Simulation summary

interstitial H in the SiO2/Si(111) interface region, 2.0 Å from interface 2 in a-SiO2, bonded to 1 O for q = +1 and to 1 H for q = -1 | TASK (remark: one site in one model; the defect moves or rebonds away from this site; the same calculation in HSE06 missed its lab check) | transition level above valence band of Si (+1/0): 0.03 eV | transition level above valence band of Si (0/-1): 0.87 eV
D022 Al3Ta, D0_22 structure | RPBE + Boltzmann transport (remark: the same calculation in r2SCAN missed its lab check) | electron mean free path at 295 K, as ρλ over the phonon-limited resistivity (along a): 23.1 nm | electron mean free path at 295 K, as ρλ over the phonon-limited resistivity (along c): 16.4 nm | current-weighted electron mean free path at 295 K (along a): 30.1 nm | current-weighted electron mean free path at 295 K (along c): 22.9 nm
half-Heusler MgAuSn (space group F-43m) | TASK (remark: not checked against measurements) | Fermi surface area summed over both spins: 25.5 Å⁻² | mean Fermi velocity: 11.9 ×10⁵ m/s | density of states at the Fermi level: 0.314 states/(eV atom)
TiAl3 (space group I4/mmm), Cu migration by the vacancy mechanism, on Al's site, paired with a vacancy of Al, rich limits set by the pure elements or spontaneous vacancies, ignoring other compounds | optB86b-vdW on r2SCAN geometries (remark: the same calculation in r2SCAN missed its lab check; diffusion in real samples may be far faster) | activation energy of diffusion with equilibrium vacancies (Ti-rich): 2.91 eV | activation energy of diffusion with equilibrium vacancies (Al-rich): 3.45 eV
neutral He atom interacting with a neutral Fe atom in vacuum, lowest-lying state found, unrestricted orbitals | scalar-relativistic r2SCAN | net number of unpaired spins (0.6 Å apart): 2 | net number of unpaired spins (0.8 Å apart): 2 | net number of unpaired spins (0.9 Å apart): 2 | net number of unpaired spins (1 Å apart): 2 | net number of unpaired spins (1.3 Å apart): 4 | net number of unpaired spins (1.4 Å apart): 4
Al/F co-substituted rutile TiO2 (1 Ti-site Al and 1 O-site F per 8 f.u.), most stable configuration found, (110)-oriented film, 0% in-plane biaxial strain, Cm symmetry, axes of the ideal rutile cell, a ≤ b | LDA (remark: the same calculation in r2SCAN+rVV10 missed its lab check; the cell is polar, so this may be a frozen ferroelectric's response; r2SCAN+rVV10 missed a lab check of how strain shifts anatase's soft mode; undoped rutile TiO2 comes out much too soft) | soft-mode frequency along a: 67 cm-1 | soft-mode frequency along b: 67 cm-1 | soft-mode frequency along c: 122 cm-1 | soft-mode share of the ionic permittivity along a: 0.19 | soft-mode share of the ionic permittivity along b: 0.19 | soft-mode share of the ionic permittivity along c: 0.62
decomposition of H2O* to OH* + H* over Mo(110) in the presence of coadsorbed cyclopentadienyl (Cp) at 2.3 nm⁻², supercell area of 1.75 nm² | rev-vdW-DF2 | O-H distance in the transition state (breaking bond): 1.23 Å | magnitude of the transition state's imaginary frequency (rigid slab): 1222 cm-1 | net Bader charge on the adsorbate in the transition state: -0.43 e | zero-point correction to the forward barrier: -0.18 eV
the gas-phase dissociative ionization e⁻ + HNO → NH + O⁺ + 2 e⁻ | r2SCAN-D4//ωB97X-D3(BJ) (remark: not checked against measurements) | thermochemical threshold energy at 0 K: 18.61 eV
neutral O atom interacting with a second neutral O atom in vacuum, best candidate found for the electronic ground state | scalar-relativistic r2SCAN | highest occupied orbital energy (0.8 Å apart): -1.99 eV | highest occupied orbital energy (0.9 Å apart): -3.59 eV | highest occupied orbital energy (1 Å apart): -5.10 eV | highest occupied orbital energy (1.1 Å apart): -6.37 eV
amorphous Al2O3 with 7.2 OH/nm², reaction O-H* + MoCl5 → O-MoCl4* + HCl at a full inhibitor layer of aniline (bound by aniline + OH* → C6H6N* + H2O; 4.5 per nm²), less one molecule per cell,, surface cell area 1.11 nm² | HSE06-D3(BJ)//r2SCAN+rVV10 (remark: not checked against measurements; a surface atom is drawn up, over an unknown barrier; an unconfirmed saddle; one patch of a glass that a learned potential made; the slab has a lower form) | transition-state energy (relative to the separated reactants): 1.01 eV | activation barrier (from the adsorbed state): 1.75 eV | shift of the transition-state energy by the inhibitor (inhibited less uninhibited surface, each at its best site): 2.46 eV
cubic Al3Sc (space group No. 221), Ge_{Sc}, chemical-potential range limited by precipitation of the pure elements or by vacancies forming spontaneously, without other compounds as competing phases | PBEsol on r2SCAN geometries (remark: not checked against measurements) | solution energy (Al-rich, Ge from bulk Ge): 1.19 eV | solution energy (Sc-rich, Ge from bulk Ge): 3.09 eV
SiI2OC(CH3)(CHC(CH3)(O)) adsorbed on Sc/Si-terminated ScSi(010) (axes c < a < b) | optB88-vdW//rev-vdW-DF2 (remark: the same calculation in rev-vdW-DF2 missed its lab check) | formation energy (against CH4(g), H2O(g), SiH4(g), HI(g) and H2(g)): -1.49 eV